Computed values

Formula; Case; Theory; Remark; ΔE_ads relative to the clean surface (positive = weaker adsorption) [eV]
CH₂(ads) on Ru(0001) with an initial EtCp coverage of 1.9 per nm²; slab area 1.59 × 10⁻¹⁴ cm² per cell; RPBE//rev-vdW-DF2; "the same calculation in rev-vdW-DF2 missed its lab check on clean surfaces; the clean surface's cell may differ in width"; 0.23